{"compound": "ordered W0.5Mo0.5Si2", "space_group": "C2/m, No. 12", "method": "PET-MAD-S 1.6 (machine-learned potential)", "remark": "without LO-TO splitting", "highest-frequency Γ mode without LO–TO splitting [cm-1]": 435}
{"compound": "ordered InAs0.4Sb0.6", "space_group": "R3m, No. 160", "method": "PET-OMat-S (machine-learned potential)", "remark": "without LO-TO splitting", "highest-frequency Γ mode without LO–TO splitting [cm-1]": 198}
{"compound": "Co2SbAsSe2", "space_group": "P2_1, No. 4", "method": "GGA-PBEsol", "remark": "without LO-TO splitting", "highest-frequency Γ mode without LO–TO splitting [cm-1]": 302}
{"compound": "ZrPtSi2", "space_group": "Pmn21", "method": "GGA-PBEsol", "remark": "without LO-TO splitting", "highest-frequency Γ mode without LO–TO splitting [cm-1]": 358}
{"compound": "MnSTe", "space_group": "Pca2_1, No. 29", "method": "MACE-MPA-0 (machine-learned potential)", "remark": "without LO-TO splitting", "highest-frequency Γ mode without LO–TO splitting [cm-1]": 212}
{"compound": "TiMoN", "space_group": "I41md", "method": "GGA-PBEsol", "remark": "without LO-TO splitting", "highest-frequency Γ mode without LO–TO splitting [cm-1]": 638}
{"compound": "TiVN2", "space_group": "P4/mmm, No. 123", "method": "PET-OMat-S (machine-learned potential)", "remark": "without LO-TO splitting", "highest-frequency Γ mode without LO–TO splitting [cm-1]": 540}
{"compound": "HfTaC2", "space_group": "P4/mmm, No. 123", "method": "PET-OMat-S (machine-learned potential)", "remark": "without LO-TO splitting", "highest-frequency Γ mode without LO–TO splitting [cm-1]": 625}
{"compound": "Ge5SiAsP5", "space_group": "Cm, No. 8", "method": "PBE+D3(BJ)", "remark": "without LO-TO splitting", "highest-frequency Γ mode without LO–TO splitting [cm-1]": 473}
{"compound": "CoAl2", "space_group": "P-3m1", "method": "PET-OMat-S (machine-learned potential)", "remark": "without LO-TO splitting", "highest-frequency Γ mode without LO–TO splitting [cm-1]": 344}
{"compound": "LiCaMg2", "space_group": "P4/mmm", "method": "GGA-PBEsol", "remark": "without LO-TO splitting", "highest-frequency Γ mode without LO–TO splitting [cm-1]": 323}
{"compound": "ordered CdS0.5Se0.25Te0.25", "space_group": "Cm, No. 8", "method": "GGA-PBEsol", "remark": "without LO-TO splitting", "highest-frequency Γ mode without LO–TO splitting [cm-1]": 267}